formula; symmetry; theory; remark; result
Au3VTe4; P-43m; vdW-DF; -; "Poisson's ratio (Hill) 0.343; isotropic aggregate V_P 2.429 km/s; polycrystalline transverse sound velocity 1.188 km/s; elastic Debye temperature θ_D 123.8 K"
rhombohedral CdGa2Se2; R-3m; GGA-PBEsol; without LO-TO splitting; highest Γ-point phonon frequency 304 cm⁻¹